First-principles data

Cd4Te5Zn [R3m]
functional: r²SCAN+rVV10 and r²SCAN
elastic constant C11: 66.3 GPa
elastic constant C12: 32.8 GPa
elastic constant C13: 30.2 GPa
elastic constant C33: 74.9 GPa
elastic constant C44: 12.7 GPa
elastic constant C14: -5.5 GPa

MoSSe3W [P-6m2]
functional: r²SCAN+rVV10 and r²SCAN
elastic constant C11: 207 GPa
elastic constant C12: 47.8 GPa
elastic constant C13: 10.9 GPa
elastic constant C33: 48.2 GPa
elastic constant C44: 15.8 GPa

CdBeTe2 [Pna21]
functional: r²SCAN+rVV10 and r²SCAN
elastic constant C44: 20.7 GPa
elastic constant C55: 19.2 GPa
elastic constant C66: 24.2 GPa

Au2BaS4Sn [C2221]
functional: r²SCAN+rVV10 and r²SCAN
elastic constant C44: 11.6 GPa
elastic constant C55: 22.9 GPa
elastic constant C66: 17.0 GPa

KLaSe4Si [P21]
functional: r²SCAN+rVV10 and r²SCAN
elastic constant C46: -0.6 GPa

S2SeZn3 [Cc]
functional: DFT (r2SCAN)
elastic constant C11: 128 GPa
elastic constant C12: 51.5 GPa
elastic constant C13: 42.4 GPa
elastic constant C22: 128 GPa
elastic constant C23: 42.6 GPa
elastic constant C33: 136 GPa

GeP2Zn [P-4m2]
functional: DFT (r2SCAN)
elastic constant C11: 169 GPa
elastic constant C12: 25.7 GPa
elastic constant C13: 59.3 GPa
elastic constant C33: 138 GPa
elastic constant C44: 69.5 GPa
elastic constant C66: 37.5 GPa

Ba3ZnB5O10(PO4) [Pmn21]
functional: DFT (r2SCAN)
elastic constant C44: 27.0 GPa
elastic constant C55: 70.2 GPa
elastic constant C66: 44.1 GPa

As4Cu6S12Zn3 [R3]
functional: DFT (r2SCAN)
elastic constant C15: 7.4 GPa

Ba3Ge6N4O9 [P3]
functional: DFT (r2SCAN)
elastic constant C11: 154 GPa
elastic constant C12: 51.3 GPa
elastic constant C13: 48.0 GPa
elastic constant C33: 95.6 GPa
elastic constant C44: 39.5 GPa
elastic constant C14: 5.7 GPa

CsLaO12P4 [P21]
functional: DFT (r2SCAN)
elastic constant C44: 30.5 GPa
elastic constant C55: 21.4 GPa
elastic constant C66: 24.3 GPa
elastic constant C15: 2.5 GPa
elastic constant C25: 7.5 GPa
elastic constant C35: -0.9 GPa

Gd5Y3O12 [I212121]
functional: r²SCAN and HSE06
elastic constant C11: 211 GPa
elastic constant C12: 110 GPa
elastic constant C13: 110 GPa
elastic constant C22: 213 GPa
elastic constant C23: 110 GPa
elastic constant C33: 213 GPa

As2P [Cm]
functional: r²SCAN+rVV10 and r²SCAN
elastic constant C44: 41.5 GPa
elastic constant C55: 12.6 GPa
elastic constant C66: 11.0 GPa
elastic constant C15: 6.4 GPa
elastic constant C25: 1.6 GPa
elastic constant C35: 3.3 GPa

PdP2S6 [C2]
functional: r²SCAN+rVV10 and r²SCAN
elastic constant C44: 5.2 GPa
elastic constant C55: 7.8 GPa
elastic constant C66: 35.9 GPa
elastic constant C15: -0.5 GPa
elastic constant C25: -0.7 GPa
elastic constant C35: 0.2 GPa

HgTe4Zn3 [Pmn21]
functional: r²SCAN+rVV10 and r²SCAN
elastic constant C44: 17.5 GPa
elastic constant C55: 17.4 GPa
elastic constant C66: 20.3 GPa

MoO5P [Cc]
functional: r²SCAN+U and HSE06
elastic constant C11: 250 GPa
elastic constant C12: 37.8 GPa
elastic constant C13: 80.7 GPa
elastic constant C22: 69.2 GPa
elastic constant C23: 16.0 GPa
elastic constant C33: 124 GPa

Ag2BaS4Si [I222]
functional: DFT (r2SCAN)
elastic constant C44: 19.3 GPa
elastic constant C55: 19.8 GPa
elastic constant C66: 26.7 GPa

PtS2 [P63mc]
functional: r²SCAN+rVV10 and r²SCAN
elastic constant C11: 189 GPa
elastic constant C12: 64.6 GPa
elastic constant C13: 21.9 GPa
elastic constant C33: 33.2 GPa
elastic constant C44: 14.9 GPa

F4Te [P212121]
functional: r²SCAN+rVV10 and r²SCAN
elastic constant C44: 16.8 GPa
elastic constant C55: 10.5 GPa
elastic constant C66: 18.3 GPa

AlGaS5Sr2 [Cmc21]
functional: DFT (r2SCAN)
elastic constant C44: 27.9 GPa
elastic constant C55: 34.0 GPa
elastic constant C66: 34.6 GPa

AlBa2S5Sc [Cmc21]
functional: r²SCAN+rVV10 and r²SCAN
elastic constant C44: 20.4 GPa
elastic constant C55: 41.1 GPa
elastic constant C66: 33.9 GPa

monoclinic Ga2S3 [Cc]
functional: DFT (r2SCAN)
elastic constant C11: 59.6 GPa
elastic constant C12: 19.4 GPa
elastic constant C13: 16.8 GPa
elastic constant C22: 64.3 GPa
elastic constant C23: 21.9 GPa
elastic constant C33: 113 GPa

As4MgSi2Zn [I-4]
functional: DFT (r2SCAN)
elastic constant C16: -0.8 GPa

Ho3CuSiS7 [P63]
functional: DFT (r2SCAN)
elastic constant C11: 140 GPa
elastic constant C12: 44.8 GPa
elastic constant C13: 57.9 GPa
elastic constant C33: 89.0 GPa
elastic constant C44: 41.8 GPa

Co2NbSb2Sc [Pmn21]
functional: DFT (r2SCAN)
elastic constant C44: 76.0 GPa
elastic constant C55: 74.7 GPa
elastic constant C66: 102 GPa

orthorhombic AlFeO3
functional: r²SCAN+U and HSE06
elastic constant C11: 338 GPa
elastic constant C12: 145 GPa
elastic constant C13: 132 GPa
elastic constant C22: 320 GPa
elastic constant C23: 144 GPa
elastic constant C33: 309 GPa

CoGa2Se4 [I-4]
functional: r²SCAN and PBEsol+U
elastic constant C11: 63.9 GPa
elastic constant C12: 31.7 GPa
elastic constant C13: 33.6 GPa
elastic constant C33: 69.4 GPa
elastic constant C44: 36.6 GPa
elastic constant C66: 37.5 GPa

AgAl2CuTe4 [I-4]
functional: r²SCAN+rVV10 and r²SCAN
elastic constant C11: 73.1 GPa
elastic constant C12: 44.0 GPa
elastic constant C13: 46.1 GPa
elastic constant C33: 72.2 GPa
elastic constant C44: 28.7 GPa
elastic constant C66: 29.1 GPa

MnSe5Zn4 [Cm]
functional: r²SCAN and PBEsol+U
elastic constant C11: 109 GPa
elastic constant C12: 34.8 GPa
elastic constant C13: 44.2 GPa
elastic constant C22: 103 GPa
elastic constant C23: 47.6 GPa
elastic constant C33: 97.6 GPa

C3H5N5O3Zn [Cc]
functional: r²SCAN+rVV10 and r²SCAN
elastic constant C46: 4.3 GPa

CaFeO2 [P-421m]
functional: r²SCAN+U and HSE06
elastic constant C11: 300 GPa
elastic constant C12: 79.4 GPa
elastic constant C13: 72.4 GPa
elastic constant C33: 106 GPa
elastic constant C44: 28.1 GPa
elastic constant C66: 60.5 GPa

FeSi-type OsSi [P213]
functional: DFT (r2SCAN)
elastic constant C11: 268 GPa
elastic constant C12: 202 GPa
elastic constant C44: 166 GPa